{"formula": "the gas-phase protolysis BCl3 + CH3CH2OH → BCl2OCH2CH3 + HCl", "xc": "ωB97X-D3(BJ)", "activation entropy at 298 K and 1 bar (from separated reactants, singlet path) [J/(mol K)]": -159.6, "zero-point contribution to the activation enthalpy (from separated reactants, singlet path) [kJ/mol]": -6.2}
{"formula": "clean W(110) single-crystal surface", "case": "ordered monolayer of the thiol C11H25NS (R-SH → RS* + ½ H2, R = 11-aminoundecyl), 4.72 molecules per nm², 1 per cell", "xc": "optB88-vdW on rev-vdW-DF2 geometries", "remark": "not checked against measurements", "reaction energy per molecule (from the uncoated surface and the gas, negative if favourable) [eV]": -3.61}
{"formula": "zinc-blende SiGe", "case": "defect pair of a Ga atom occupying a Si lattice site and a Ga atom occupying a Si lattice site, an ordered alloy, charge -1, spin 1/2, about C2v symmetry, nucleus: Si with 4 Ge at 2.39 to 2.41 Å, 4.58 Å from the atom with the most spin, mean of 4 alike", "xc": "PBEsol on HSE06 geometries", "remark": "the cell is far too small for this state; the isotropic part lacks core polarization", "isotropic ²⁹Si hyperfine coupling a [MHz]": 1.08, "axial ²⁹Si hyperfine coupling b (A∥ = a + 2b) [MHz]": -0.83}
{"formula": "beta-Si3N4", "case": "defect pair of an Al atom occupying a Si lattice site and a C atom occupying a Si lattice site, net spin 1 μB at charge 0 and 0 μB at charge -1, in a metastable form at charge 0", "xc": "DD-r2SCAN", "remark": "such values missed their lab check", "relaxation energy (charge 0, from the geometry of charge -1) [eV]": 0.88, "Huang Rhys factor (charge 0, from the geometry of charge -1)": 12, "effective phonon energy (charge 0, along the 0/-1 configuration coordinate) [meV]": 64, "relaxation energy (charge -1, from the geometry of charge 0) [eV]": 1.03, "Huang Rhys factor (charge -1, from the geometry of charge 0)": 13, "effective phonon energy (charge -1, along the 0/-1 configuration coordinate) [meV]": 74}
{"formula": "interstitial H near the interface of amorphous HfO2 on amorphous SiO2", "case": "1.8 Å into the amorphous HfO2 from interface 1, bonded to 1 O at charge +1, bonded to 2 Hf at charge -1", "xc": "DFT-HSE06", "remark": "one site in one model; its depth differs with its charge; this method missed its lab check; includes rebonding", "mass-weighted displacement ΔQ between the charge states (+1/-1) [amu^½ Å]": 10.9}
{"formula": "HfZrO4", "sg": "No. 7", "case": "defect pair of a C atom occupying an O lattice site and a W atom occupying a Hf lattice site, polar orthorhombic phase, Hf and Zr in alternate (001) planes, charge -1, spin 1/2, on the O site with 1 Hf and 2 Zr at a mean 2.11 Å, about C1 symmetry, nucleus: Zr with 6 O at 2.05 to 2.25 Å and 1 C at 2.22 Å, 3.17 Å from the atom with the most spin", "xc": "DD-PBE0 on HSE06 geometries", "remark": "hardly checked against measurements for such a metal; the isotropic part lacks core polarization", "axial ⁹¹Zr hyperfine coupling b (A∥ = a + 2b) [MHz]": 1.10}
{"formula": "a-InGaO (In:Ga = 2:1)", "case": "O atom (bonded to 3 In and 1 Ga; to 2 In and 1 Ga without the defect; 2.87 Å from the defect) at an O vacancy holding one H (charge -1; as H on metal; the missing O was bonded to 2 In and 1 Ga; nearest metals In at 1.6 Å, Ga at 1.8 Å, In at 2.2 Å, In at 3.5 Å and In at 3.5 Å)", "xc": "HSE06 on r2SCAN geometries", "remark": "such values missed their lab check; a learned potential made the glass; it may ionize in a larger cell; metals trap two of the electrons, and in HSE06 such forms are almost never as stable as charge +1", "quadrupole coupling C_Q of ¹⁷O [MHz]": -4.55}
{"formula": "amorphous In-Ga-Zn-O (In:Ga:Zn = 2:1:3)", "case": "O atom (bonded to 2 Ga and 1 Zn; 3.10 Å from the defect) at interstitial H (charge +1; as a hydroxyl; nearest metals Zn at 2.4 Å, Zn at 2.5 Å, Zn at 2.6 Å, Ga at 2.9 Å and Zn at 3.2 Å)", "xc": "HSE06 on r2SCAN geometries", "remark": "such values missed their lab check; a learned potential made the glass; includes a lasting rearrangement of the glass", "quadrupole coupling C_Q of ¹⁷O [MHz]": 4.74}
{"formula": "a-GaZnO (Ga:Zn = 1:1)", "case": "Zn atom (bonded to 4 O; 2.99 Å from the defect) at an O vacancy holding one H (charge -1; as H on metal; the missing O was bonded to 2 Ga and 1 Zn; nearest metals Ga at 1.8 Å, Ga at 1.8 Å, Zn at 2.4 Å, Zn at 3.0 Å and Zn at 3.3 Å)", "xc": "HSE06 on r2SCAN geometries", "remark": "such values missed their lab check; a learned potential made the glass; metals trap two of the electrons", "quadrupole coupling C_Q of ⁶⁷Zn [MHz]": 19.3}
{"formula": "cubic SiC", "sg": "No. 216", "case": "Li_i at the 90° C-core Shockley partial, Burgers vector 1/6⟨112⟩, line along ⟨110⟩, glide plane (111), core structure: glide set, with the double-period reconstruction, one defect per 12.3 Å of line", "xc": "HSE06 on r2SCAN geometries", "remark": "not checked against measurements", "most stable charge state (at the core, Fermi level at mid-gap) [e]": 1, "most stable charge state (in the bulk, Fermi level at mid-gap) [e]": 1}
{"formula": "uncovered (111) face of rhodium", "case": "C atom (in CH2; bonded to 2 H, and to 3 Rh of the surface) of the adsorbed product of the step Me* → CH2* + H* (earlier: Me is adsorbed alone), coverage 1.01 per nm²", "xc": "r2SCAN ΔSCF on r2SCAN+rVV10 geometries", "remark": "not checked against measurements; the product may have lower forms", "core-level C 1s binding-energy shift (relative to C bonded to 4 H in gaseous CH4, after adding the adsorbate-free surface's work function) [eV]": -2.08, "initial-state part of the C 1s shift (relative to C bonded to 4 H in gaseous CH4, after adding the adsorbate-free surface's work function) [eV]": 2.80, "final-state (screening) part of the C 1s shift (relative to C bonded to 4 H in gaseous CH4, after adding the adsorbate-free surface's work function) [eV]": -4.88}
{"formula": "interstitial H in amorphous In-Mg-Zn oxide (In:Mg:Zn = 3:1:2)", "case": "Fermi level at the conduction band minimum, against ½H2", "xc": "HSE06 (relaxed in HSE06)", "remark": "a learned potential made the glass; not checked against measurements", "standard deviation over sites of the formation energy (charge +1) [eV]": 0.25, "standard deviation over sites of the formation energy (charge -1, counting only the hydride at -1) [eV]": 0.32}